At the r²SCAN level, a neutral Sn-on-Ge antisite (site 1 of 7) in Sn4Ge7Si (P3m1) (36-atom cell) shows a N(E) within ~0.4 eV of EF of 0.122 states/eV per atom.
At the SCAN level, neutral N_C (site 1 of 2) in Nb₄C₃N (Fmm2, No. 42) (24-atom cell) shows a N(E) within ~0.4 eV of EF of 0.588 states/eV per atom.
At the GGA-PBEsol level, the (001) surface plane of beta-antimony tetroxide (9.1 Å film) shows a work function φ of 6.35 eV.
At the AM05 level, a slab cut parallel to the (112̄0) plane of ordered Cd₀.₅Hg₀.₅Te (about 7 Å thick ({110} on the underlying cubic axes)) shows an electron affinity (EA) of 3.79 eV.
At the EAM (force field) level, the (010) surface plane of ordered W₀.₇₅Mo₀.₂₅ (Immm, No. 71) (6.7 Å film) shows a γ_surf of 2.46 J/m^2.
At the GGA-PBEsol level, the (112̄0) surface plane of hexagonal-diamond germanium (6.0 Å film, hydrogen-capped) shows a valence band maximum below the vacuum level of 4.96 eV.
At the r2SCAN+rVV10 level, Bi substituting for Ti in 1T-TiSe2 (P-3m1) (1 in 9) shows a ΔE_sub of 4.00 eV.
According to GGA-PBEsol, the (101̄0) surface plane of ordered CsCl₀.₅Br₀.₅ (R3̄m, No. 166) (8.9 Å film) has a valence band maximum below the vacuum level of 5.07 eV.